Computed values

At the r2SCAN level, the (201) surface of U2Pt2In [P4/mbm] (ending in Pt over U) shows a mean of the two principal surface stresses (tension positive) of 0.8 N/m.
At the r2SCAN+rVV10 level, the (021) surface of SrAl2SiS6 [C2/c] (ending in Al over AlS4, from the bulk band edges) shows a CBM depth below vacuum of 3.25 eV.
At the r2SCAN+rVV10 level, SnS2O6F2(001) surface [P2_1/c, #14] (terminated by O over F) shows a surface formation energy of 0.29 J/m^2.
At the r2SCAN with HSE06 band edges level, arsenic on the germanium site (AsGe) in chalcopyrite BeGeAs2 shows a 0–0 transition energy for hole capture starting from charge state 0 of 0.75 eV, a reorganisation energy λ for hole capture by a centre of charge 0 of 0.13 eV, an average vibrational quantum for hole capture by a center of charge 0 of 29 meV, a lower-bound estimate of the Huang–Rhys parameter S for hole trapping in charge state 0 of 4.4, a classical hole capture barrier (q = 0) of 0.74 eV and an emission maximum assuming radiative hole capture by a center of charge 0 of 0.62 eV.
At the HSE06 level, the aluminum-magnesium pair (AlZr–MgZr) in monoclinic ZrO2 (remark: the host may rearrange around Al_Zr–Mg_Zr(+2); the host may rearrange around Al_Zr–Mg_Zr(+1)) shows a (+2/+1) charge transition level above the VBM of 0.35 eV and a (+2/+1) charge transition level below the CBM of 4.86 eV.
At the r2SCAN level, Cu at infinite dilution in tetragonal Fe2B (remark: it replaces Fe) shows a solution energy E_sol at solute saturation of 0.69 eV and a ΔV on adding the solute of 0.1 Å³ per solute atom.
At the PBE0 level, the silicon-titanium pair (SiHf–TiHf) in monoclinic HfO2 [P2_1/c, #14] shows a (+1/0) charge transition level above the VBM of 1.19 eV, a (0/-1) charge transition level above the VBM of 4.06 eV and a (-1/-2) charge transition level above the VBM of 5.27 eV.
At the PBE0 level, the boron-phosphorus pair (BSi–PSi) in β-Si3N4 [P6_3/m, #176] (remark: some electrons of B_Si–P_Si(-4) may be the host's own; B_Si–P_Si(-4) may not be converged; some electrons of P_Si(-3) may be the host's own) shows an association energy (positive = bound) for B_Si′ + P_Si′′′ → (B_Si–P_Si)′′′′ of -1.35 eV.
At the r2SCAN+rVV10 with HSE06 band edges level, fluorine incorporated on the tellurium sublattice (FTe) in AgMg2InTe4 [I-42m, #121] (in the growth that favours it most) shows a formation energy for EF in the middle of the band gap of 2.03 eV.
At the HSE06 level, a random alloy of Ta1.25V0.75O5 [C2/c] shows a calculated band gap with SOC of 3.19 eV.
According to r2SCAN, LaGaOS2(011) surface [Pbcm, #57] (terminated by GaS over La) has a surface formation energy of 0.70 J/m^2.
At the r2SCAN+rVV10 level, Cs2TlBr5(100) surface [Pnma, #62] (terminated by Cs over 3 Br) shows an outward relaxation of surface Cs atoms relative to the slab center of 0.00 Å.